Computed values

RPBE//rev-vdW-DF2 predicts that the reaction TaCp(CO)4* → Ta(cyclo[CCHCHCHCH])(CO)4* + H* on Si-terminated TaSi2(10-12) (remark: the surface itself rearranges) has an energy of the transition state relative to the gas-phase reactant of 2.25 eV.

HSE06 on r2SCAN geometries gives an O atom (neighbours Ga at 1.86 Å (which has 4 O), In at 2.12 Å (5 O), In at 2.13 Å (5 O); 2.89 Å from the defect) at an O vacancy (charge +1; the missing O was bonded to 2 In and 2 Zn; nearest metals Zn at 1.8 Å, In at 2.2 Å, In at 2.5 Å, Zn at 2.6 Å and Ga at 3.3 Å) in a-InGaZnO (In:Ga:Zn = 1:1:2) (remark: not checked against measurements; a learned potential made the glass; this form is never the stable one in HSE06) an isotropic ¹⁷O hyperfine coupling of -89.0 MHz, a principal ¹⁷O hyperfine value (smallest in size) of -75.0 MHz, a principal ¹⁷O hyperfine value (middle in size) of -76.0 MHz and a principal ¹⁷O hyperfine value (largest in size) of -115 MHz.

HSE06 gives the complex formed by arsenic replacing silicon and a vacant oxygen site (AsSi–VO) in quartz (silicon(IV) oxide) (P3_221) (overall spin moment 1 μB when the defect charge is +2, 0 μB when it is +1, metastable arrangement when it is +2) (remark: from an extrapolated curve; such values missed their lab check) a relaxation energy (charge +2, from the geometry of charge +1) of 1.19 eV and a Huang Rhys factor (charge +2, from the geometry of charge +1) of 34.

rev-vdW-DF2 predicts that the Br-transfer step from adsorbed SiH2Br to the Mo(321) surface, SiH2Br* → SiH2* + Br* (remark: not checked against measurements) has a reaction energy (each species adsorbed separately) of -1.41 eV.

r2SCAN+rVV10//rev-vdW-DF2 gives Br adlayer on the Si-terminated Mo5Si3(110) surface (in-plane cell area 1.01 nm²) (remark: not checked against measurements; the surface itself rearranges; at best metastable in rev-vdW-DF2) a mean formation energy per adsorbate (10.9 per nm², against Br2(g)) of -1.15 eV.

DD-PBE0 predicts that an O vacancy with two H inside, in amorphous InGaZnO (cation ratio In:Ga:Zn = 1:3:2) (remark: a learned potential made the glass; not checked against measurements) has a standard deviation over sites of the lowest single-hop barrier (charge 0, H moves among the metals) of 0.34 eV, a standard deviation over sites of the lowest single-hop barrier (charge 0, from two H on metals to H2) of 0.17 eV and a standard deviation over sites of the lowest single-hop barrier (charge 0, from two H on metals to one H on metal and a hydroxyl) of 0.55 eV.

HSE06 predicts that an O vacancy with added S near the interface of amorphous HfO2 on amorphous InGaZn4O7 (0.2 Å into the amorphous HfO2 from interface 1) (remark: one site in one model; this method missed its lab check) has an isotropic S-33 hyperfine coupling of the atom with the most spin (charge state +1) of 17.4 MHz.

r2SCAN+rVV10 predicts that the etch step (*Ge)(*Si)SiF2 + HF(g) → (*Si)SiF3 + *GeH (HF breaking the Si-Ge back bond; once the site has reacted with 1 HF) on Si0.5Ge0.5(100)-(2×1), with one H on each dimer atom (at a site where one Si atom starts bonded to F at 1.60, F at 1.60, Si at 2.35, Ge at 2.38 Å, 1.22 nm² cell) (remark: one random arrangement of the alloy) has a length of the new Si-F bond in the product of 1.58 Å and a length of the new Ge-H bond in the product of 1.54 Å.

r2SCAN gives an O atom (bonded to 3 In and 1 Zn at 2.07 to 2.39 Å) in non-crystalline In-Zn oxide of metal composition In:Zn = 1:3 (sample 1, generated by quenching, no defect introduced) (remark: such values missed their lab check; a learned potential made the glass) a quadrupole coupling C_Q of ¹⁷O of -4.16 MHz and a field-gradient asymmetry η of 0.79.

r2SCAN gives an O atom (bonded to 3 Ga; 2.71 Å from the defect) at an O vacancy holding one H (charge -1; as H on metal; the missing O was bonded to 2 Ga and 1 Zn; nearest metals Zn at 1.6 Å, Ga at 1.8 Å, Zn at 3.0 Å, Ga at 3.2 Å and Zn at 3.3 Å) in non-crystalline Ga-Zn oxide of metal composition Ga:Zn = 1:2 (remark: such values missed their lab check; a learned potential made the glass; metals trap two of the electrons, and in HSE06 such forms are almost never as stable as charge +1) a quadrupole coupling C_Q of ¹⁷O of 4.96 MHz and a field-gradient asymmetry η of 0.54.

r2SCAN+rVV10 predicts that the reaction [C5H6O2]H* + Ta(NMe2)5 → [C5H6O2]Ta(NMe2)4* + HNMe2 (Ta(NMe2)5 = pentakis(dimethylamido)tantalum) at a full inhibitor layer of acetylacetone (enol) (bound by Hacac → C5H7O2* + ½ H2; 2.5 per nm²), less one molecule per cell, on pristine Ru(0001) (A = 1.57 nm² per cell) has a Bader charge of the reacting O atom at the transition state of -1.18 e, a Bader charge of the reacting H atom at the transition state of 0.59 e, a Bader charge of the reacting Ta atom at the transition state of 2.63 e and a Bader charge of the reacting N atom at the transition state of -1.22 e.

HISS + transition-state theory with r2SCAN prefactors gives an O vacancy in amorphous Ga-Zn oxide (Ga:Zn = 1:1) (162-atom sample no. 6) (remark: a learned potential made the glass; not checked against measurements) a log10 of the defect's diffusivity in cm²/s (charge +2, at 100 °C) of -24.1, a log10 of the defect's diffusivity in cm²/s (charge +2, at 200 °C) of -19.4, a log10 of the defect's diffusivity in cm²/s (charge +2, at 300 °C) of -16.4 and a log10 of the defect's diffusivity in cm²/s (charge +2, at 400 °C) of -14.4.

HSE06 gives an O vacancy holding two H in amorphous In-Zn oxide (In:Zn = 1:1) (remark: a learned potential made the glass; not checked against measurements) a standard deviation over sites of the reaction energy per H of filling the vacancy from H2 gas (charge 0 when empty and 0 when filled, Fermi level at the conduction band minimum) of 0.15 eV and a standard deviation over sites of the reaction energy per H of filling the vacancy from H2 gas (charge +2 when empty and 0 when filled, Fermi level at the conduction band minimum) of 0.26 eV.

DD-r2SCAN gives the complex formed by carbon replacing arsenic and oxygen replacing arsenic (CAs–OAs) in zinc-blende aluminium arsenide (charge-state-specific ground-state geometry) (remark: the pair may not be bound; not checked against measurements) a relaxation volume (charge -2, Fermi level at the valence band top) of -50.9 Å³, a relaxation volume (charge -2, Fermi level at the conduction band bottom) of -45.0 Å³, a slope of the formation energy with tensile biaxial strain in the (001) plane (charge -2, Fermi level at the valence band top, minimum over orientations) of 199 meV/%, a slope of the formation energy with tensile biaxial strain in the (001) plane (charge -2, Fermi level at the valence band top, maximum over orientations) of 380 meV/%, a slope of the formation energy with tensile strain under uniaxial stress along [110] (charge -2, Fermi level at the valence band top, minimum over orientations) of 47 meV/% and a slope of the formation energy with tensile strain under uniaxial stress along [110] (charge -2, Fermi level at the valence band top, maximum over orientations) of 190 meV/%.

detailed balance with unit sticking on r2SCAN+rVV10//rev-vdW-DF2 gives SiBr3CH3 adsorbed on the Si-terminated NbSi2(10-12) surface (remark: the same calculation in rev-vdW-DF2 missed its lab check on binding energies) a log10 of the desorption rate constant in s⁻¹ (200 °C) of 12.2, a log10 of the desorption rate constant in s⁻¹ (300 °C) of 12.9 and a log10 of the desorption rate constant in s⁻¹ (400 °C) of 13.4.

rev-vdW-DF2 gives CpH adsorbed on Rh(111) precovered with 7.9 CO per nm² (in-plane cell area 1.01 nm²) a shortest bond from adsorbate C to surface Rh of 2.14 Å and a longest C-C bond length within the adsorbate of 1.51 Å.